Simulation summary

Task: estimate the r²SCAN+rVV10 result for the etch step (*O)3SiF + HF(g) + H2O(g) → (*O)2SiF2 + *OH + H2O(g) (HF breaking the Si-O back bond, with H2O as the proton's relay) on α-cristobalite SiO2(101) with 4.9 single silanols per nm² (1.63 nm² cell).
Answer: qTS(Si) of the reacting atom (Bader) 3.38 e and qTS(F) of the reacting atom (Bader) -0.85 e

Task: estimate the DFT-r2SCAN result for magnesium at the coincidence-lattice interface of copper (111) with the nitrogen-terminated (0001) face of WC-type TaN (one impurity atom per 0.66 nm², near-coincidence match of 4:3 surface cells, in-plane rotation 30°, misfit accommodated by straining TaN -0.6% and -0.6%) (remark: this method missed its lab check; an idealized interface, with no sites tried inside the TaN; the fracture surfaces are metastable).
Answer: free-surface minus interface segregation energy per solute atom (Rice-Wang, negative = embrittling), with the solute on the TaN fracture surface -1.11 eV and solute effect on work of separation, ΔW_sep per unit area, solute on the TaN cleavage surface -0.27 J/m2

Q: What does r²SCAN + spin-orbit coupling + Boltzmann transport with a constant mean free path give for HfBe2 [P6/mmm, No. 191] (cell and coordinates from the r²SCAN meta-GGA) (remark: the same calculation in r2SCAN missed its lab check; the lattice has imaginary phonons at 295 K in one or more functionals)?
A: The apparent carrier density 1/(e·abs(⟨RH⟩)) at 295 K is 4.24 ×10²² cm⁻³ and the Hall-effect mobility at 295 K per nm of carrier mean free path is 1.62 cm²/(V s).

Task: estimate the HSE06 ΔSCF on r²SCAN geometries result for Mg on the Zn site in zincite (zinc oxide) (charge 0, atom: Zn with 4 O at 1.97 to 1.98 Å, 3.2 Å from the defect) (remark: such values missed their lab check, which had only other elements).
Answer: Zn 2p XPS chemical shift relative to the defect-free host 0.01 eV

Task: estimate the harmonic transition-state theory on optB88-vdW//rev-vdW-DF2 result for the reaction HCOOH* + Br* → HCOO* + HBr* on Mo(321) (remark: the same calculation in rev-vdW-DF2 missed its lab check on barriers).
Answer: log10 of the forward reaction rate per site in s⁻¹ at unit coverages and 200 °C -0.2, log10 of the forward reaction rate per site in s⁻¹ at unit coverages and 300 °C 2.3, log10 of the forward reaction rate per site in s⁻¹ at unit coverages and 400 °C 4.1 and log10 of the reverse rate constant in s⁻¹ at 300 °C, per site at unit coverages 11.9

Q: What does transition-state theory on r²SCAN+rVV10 give for one H2 molecule in amorphous TiSi2O6 (remark: not checked against measurements; a learned potential made the glass; uncertain by an order of magnitude or more; a real film may be far more permeable)?
A: The decadic logarithm of the gas permeability coefficient in mol/(m s Pa), low-concentration limit, 25 °C, median of 5 model cells is -20.4, the decadic logarithm of the gas permeability coefficient in mol/(m s Pa), low-concentration limit, 200 °C, median of 5 model cells is -17.6, the decadic logarithm of the gas permeability coefficient in mol/(m s Pa), low-concentration limit, 400 °C, median of 5 model cells is -16.2 and the decadic logarithm of the gas permeability coefficient in mol/(m s Pa), low-concentration limit, 900 °C, median of 5 model cells is -14.7.

Task: estimate the DFT-r2SCAN result for the Σ5 (210)[001] symmetric tilt grain boundary in fcc Al (mode I loading normal to the GB, 0 K, lateral lattice clamped, bicrystal with 32 sites, narrowest span 4.0 Å, interboundary distance 15 Å, 450 eV cutoff) (remark: not checked against measurements; usually a few % past an instability).
Answer: ideal tensile strength (ITS, max. normal stress) 10.8 GPa

Task: estimate the HISS result for H_O in a-GaZnO (Ga:Zn = 1:1) (averaged over sites) (remark: a learned potential made the glass; not checked against measurements; leaves out levels buried in the valence band, so may be too shallow; some of its traps are shallow in r2SCAN, and may ionise in a larger cell).
Answer: occupied Kohn-Sham defect level with respect to the conduction band edge, charge -1 -2.22 eV

Q: What does transition-state theory on RPBE give for a single Ir adatom on two layers of pseudomorphic Cu on Ir(111) (remark: not checked against measurements; the adatom is metastable, as it's lower once it enters or rearranges the surface; it's partly embedded in the top layer; the added element's arrangement is assumed; the prefactor is assumed, and may be tenfold off; only a scale, as the barrier is under 3 kT)?
A: The per-path rate constant for adatom exchange with a surface atom at 250 °C is 1e+12 s⁻¹ and the per-path rate constant for adatom exchange with a surface atom at 400 °C is 2.2e+12 s⁻¹.

Q: What does LAK ΔSCF on r²SCAN geometries give for an In atom (with a share of the trapped electrons; neighbours O at 2.10, 2.16, 2.20 and 2.56 Å; nearest metal In at 2.83 Å; 5.02 Å from the defect) at interstitial H (charge -1; as a hydroxyl; nearest metals Ga at 2.4 Å, Zn at 2.6 Å, Zn at 2.8 Å, In at 2.9 Å and Ga at 3.0 Å) in amorphous mixed oxide of indium, gallium and zinc in the atomic proportions 4:2:3 (remark: not checked against measurements; a learned potential made the glass; metals trap two of the electrons, and in HSE06 such forms are almost never as stable as charge +1; without the cell's charged background, about 0.2 eV higher per unit of positive charge)?
A: The core-electron binding energy shift ΔCEBE of In 3d from the In mean in the defect-free film is -0.26 eV.

Task: estimate the transition-state theory on r²SCAN+rVV10 result for the reaction [C4H9S]* + Ru(cymene)(chd) → [C4H9S]Ru(cymene)* + chd (Ru(cymene)(chd) = (1,3-cyclohexadiene)(p-cymene)ruthenium) at a full inhibitor layer of butanethiol (bound by BuSH → C4H9S* + ½ H2; 5.7 per nm²) on clean Ru(0001) surface (1.57 nm² supercell, gas pressure 10 Pa) (remark: not checked against measurements; from a constrained structure, not a true saddle; with estimated vibrations).
Answer: log10(A / s⁻¹) for the reaction from the adsorbed state at 250 °C 12.3 and log10 of the rate constant from the adsorbed state in s⁻¹ at 250 °C -62.6

Q: What does r²SCAN-D4//ωB97X-D3(BJ) give for the gas-phase dissociative ionization e⁻ + InMe(OAc) → InMe⁺ + OAc + 2 e⁻ (remark: not checked against measurements)?
A: The 0 K thermochemical threshold energy is 10.06 eV.

Q: What does LAK ΔSCF on r²SCAN geometries give for an O atom (bonded to 2 Al at 1.75 to 1.81 Å and 2 Mo at 2.26 to 2.46 Å; 1.9 Å into the amorphous Al2O3 from the electrode's outer plane) in a stack of amorphous Al2O3 between Mo(110) electrodes (remark: atoms' shifts narrowly missed their lab check; one small model of the interface; the stack has a lower, rebuilt form; the oxide's binding energies are probably too high)?
A: The binding energy of the oxygen 1s core level from the Fermi energy, calibrated using one experimental line is 531.25 eV.

Task: estimate the r²SCAN+rVV10 result for a vacuum-separated HfO2 (001) slab containing 6 cation layers and constructed from the monoclinic structure (space group P21/c) (with 1 adsorbed NH3 per face in a 26 Å² surface unit cell) (remark: not checked against measurements; sensitive to the arrangement of H).
Answer: mean metal–ligand bond distance ⟨d⟩ in metal layer 1 numbered from the termination with the higher vacuum level 2.122 Å, mean metal–ligand bond distance ⟨d⟩ in metal layer 2 numbered from the termination with the higher vacuum level 2.123 Å, mean metal–ligand bond distance ⟨d⟩ in metal layer 3 numbered from the termination with the higher vacuum level 2.125 Å, mean metal–ligand bond distance ⟨d⟩ in metal layer 4 numbered from the termination with the higher vacuum level 2.125 Å, mean metal–ligand bond distance ⟨d⟩ in metal layer 5 numbered from the termination with the higher vacuum level 2.124 Å and mean metal–ligand bond distance ⟨d⟩ in metal layer 6 numbered from the termination with the higher vacuum level 2.120 Å

Task: estimate the HSE06-D3(BJ)//r²SCAN+rVV10 with a ωB97M-V cluster correction result for the etch step (*N)2(*NH)SiF + CHF3(g) → (*N)2SiF2 + *NH(CHF2) (CHF3 breaking the Si-N back bond (to *NH)) on β-Si3N4(0001) with 6.0 NH2 and 6.0 NH per nm² (1.50 nm² cell) (remark: not checked against measurements).
Answer: adsorption energy of the reactant in the initial state, negative when bound -0.33 eV and product energy with respect to the separated reactants 2.82 eV

Task: estimate the DFT-HSE06 result for Cu on the Ti site in rutile titanium dioxide (charge +2, spin 5/2, about C1 symmetry, nucleus: O with 2 Ti at 1.89 to 1.99 Å and 1 Cu at 1.96 Å, 1.96 Å from the atom with the most spin, mean of 2 alike) (remark: a lower, rearranged state exists).
Answer: ¹⁷O A-tensor eigenvalue of smallest magnitude -10.5 MHz, intermediate-magnitude principal value of the ¹⁷O hyperfine tensor -11.5 MHz, principal component of A(¹⁷O) with the largest absolute value -25.0 MHz and core-polarization contribution to the ¹⁷O isotropic hyperfine coupling constant 4.62 MHz

Task: estimate the B2GP-PLYP-D3(BJ)//ωB97X-D3(BJ) result for the gas-phase dissociative electron attachment e⁻ + MnO(OH) → Mn(OH) + O⁻ (remark: not checked against measurements).
Answer: 0 K thermochemical threshold energy 2.51 eV

Task: estimate the HSE06-D3(BJ)//r²SCAN+rVV10 result for the reaction O-H* + ZnCl2 → O-ZnCl* + HCl (first ligand exchange) on hydroxylated rutile SnO2(110) with 4.7 terminal and 4.7 bridging OH groups per nm² (in-plane supercell area 1.29 nm²) (remark: not checked against measurements; sensitive to the slab's thickness).
Answer: ΔE_ads before reaction (negative if bound) -1.70 eV, E_rxn (separated products vs. separated reactants) -0.17 eV, reaction energy from separated reactants to adsorbed products, before desorption -0.68 eV and energy needed to release the adsorbed product into the gas phase 0.51 eV

Task: estimate the HSE06 (partly with r²SCAN force constants) + T-matrix and Boltzmann transport result for Sb on the C site in β-silicon carbide (+1 charge state, 1 × 10²⁰ defects per cm³, excluding phonon scattering by free carriers) (remark: the same calculation in r2SCAN missed its lab check on dopants that give free carriers).
Answer: mean inverse phonon lifetime at 2 THz from the defect mass difference alone 1.3 ns⁻¹, mean inverse phonon lifetime at 3 THz from the defect mass difference alone 11 ns⁻¹, mean inverse phonon lifetime at 4 THz from the defect mass difference alone 89 ns⁻¹, mean inverse phonon lifetime at 6 THz from the defect mass difference alone 290 ns⁻¹, mean inverse phonon lifetime at 8 THz from the defect mass difference alone 82 ns⁻¹ and mean inverse phonon lifetime at 12 THz from the defect mass difference alone 73 ns⁻¹

Task: estimate the CCSD(T)//ωB97X-D3(BJ) result for the gas-phase ion-pair formation e⁻ + TeH(NMe2) → Te(NMe2)⁺ + H⁻ + e⁻ (remark: not checked against measurements).
Answer: 0 K thermochemical threshold energy 9.17 eV

Task: estimate the rev-vdW-DF2 result for the decomposition IrH(PF3)3* → Ir(PF3)3* + H* over Si-terminated IrSi(011), indexed with b < a < c (remark: this method missed its lab check).
Answer: activation energy from the adsorbed reactant 0.01 eV

Task: estimate the rev-vdW-DF2 result for Ni(CH3N(CH3)CH2CHN(CH3)CH3)Cl2 adsorbed on Ni-terminated δ-Ni2Si(100) (axes b < a < c) (remark: some starts fell apart, so it may be short-lived).
Answer: d_max(C-N) within the adsorbate 1.49 Å, d_C–C of the adsorbed species 1.53 Å and d_max(Ni-Cl) within the adsorbate 2.52 Å

Task: estimate the DFT-r2SCAN result for a Zn atom (bonded to 4 O; 3.49 Å from the defect) at an O vacancy holding one H (charge +1; as H on metal; the missing O was bonded to 1 In, 1 Ga and 1 Zn; nearest metals In at 2.1 Å, Zn at 2.4 Å, Ga at 3.3 Å, In at 3.5 Å and Zn at 3.7 Å) in a-InGaZnO4 at a low density of 5.24 g/cm³ (remark: not checked against measurements; a learned potential made the glass; includes a lasting rearrangement of the glass; without the cell's charged background, about 0.2 eV higher per unit of positive charge; with the core hole its sign may differ).
Answer: initial-state Zn 1s core-level binding energy shift relative to the Zn average in the defect-free film -0.05 eV and initial-state contribution to the Zn 1s binding energy shift, referenced to the same atom with no defect present -0.06 eV

Q: What does harmonic transition-state theory on rev-vdW-DF2 give for CH2CCHC(CH2)OH* → CH2CCHC(CH2)O* + H* on the Sc/Si-terminated ScSi(010) surface (lattice constants c < a < b) (remark: this method missed its lab check on barriers)?
A: The 200 °C forward rate constant, log10(k/s⁻¹) is 9.9, the 300 °C forward rate constant, log10(k/s⁻¹) is 10.5, the 400 °C forward rate constant, log10(k/s⁻¹) is 10.8, the log10 of the reverse rate constant in s⁻¹ at 300 °C, per site at unit coverages is -0.6 and the log10 of the reactive uptake coefficient per gas-surface collision at T = 300 °C is 0.0.